Computed values

1. tungsten molybdenum chromium nitride (W2MoCrN4) in Cm: GGA-PBEsol a-axis lattice constant 7.399 Å, b 2.828 Å, lattice parameter c 7.387 Å
2. cobalt copper silicide (CoCuSi4) in R-3m, nickel-for-cobalt substitution, 1 in 4: GGA-PBEsol a-axis lattice constant 3.865 Å, lattice parameter c 18.88 Å, mean distance between the dopant and its 8 nearest neighbours 2.349 Å, lattice volume change on a per-atom basis 0.934 %
3. cesium calcium chloride (CsCaCl3) in Cmmm, under -1.5% of biaxial strain in the (110) plane (on the ordered crystal's own axes): GGA-PBE a-axis lattice constant 7.613 Å, b 7.818 Å, lattice parameter c 5.383 Å
4. Pb3S2Se in Immm: GGA-PBEsol a-axis lattice constant 4.215 Å, b 5.973 Å, lattice parameter c 12.65 Å, calculated density 7.971 g/cm³, average nearest-neighbour interatomic distance 2.953 Å, minimum interatomic distance 2.941 Å
5. ordered LiGa0.5Al0.5Ge in R3m: GGA-PBE a-axis lattice constant 4.274 Å, lattice parameter c 20.91 Å
6. InAlO3 in R32, Sn substituting for In, 12.5% Sn: r²SCAN a-axis lattice constant 5.204 Å, lattice parameter c 13.62 Å, mean distance between the dopant and its 6 nearest neighbours 2.129 Å, lattice volume change on a per-atom basis 0.816 %
7. cesium barium hafnium sulfide (Cs2BaHfS4) in P-3m1, potassium-for-barium substitution, 1 in 4: GGA-PBE a-axis lattice constant 4.042 Å, lattice parameter c 17.36 Å, mean distance between the dopant and its 6 nearest neighbours 3.142 Å, lattice volume change on a per-atom basis -1.300 %
8. GdLiOS in P4/nmm, zinc-for-lithium substitution, under -0.5% of biaxial strain in the (001) plane (on the ordered crystal's own axes), 25% Zn: GGA-PBE a-axis lattice constant 3.860 Å, lattice parameter c 8.805 Å, mean distance between the dopant and its 8 nearest neighbours 2.584 Å, lattice volume change on a per-atom basis 1.750 %
9. Ir2SbAsS2 in P21, silicon-for-antimony substitution, 1 in 4: GGA-PBEsol a-axis lattice constant 5.870 Å, b 5.872 Å, lattice parameter c 5.869 Å, mean distance between the dopant and its 4 nearest neighbours 2.398 Å, lattice volume change on a per-atom basis -2.011 %
10. In2CS in R3m: GGA-PBEsol a-axis lattice constant 3.795 Å, lattice parameter c 19.82 Å, calculated density 5.515 g/cm³, average nearest-neighbour interatomic distance 2.269 Å, minimum interatomic distance 2.151 Å
11. GaInBAs3 in P3m1: GGA-PBE a-axis lattice constant 3.953 Å, lattice parameter c 9.877 Å
12. Ti3TaNi2Al6 in P2/m: GGA-PBEsol a-axis lattice constant 7.219 Å, b 2.895 Å, lattice parameter c 8.953 Å, calculated density 5.731 g/cm³, average nearest-neighbour interatomic distance 2.556 Å, angle between the a and c axes of the conventional cell 110.8 °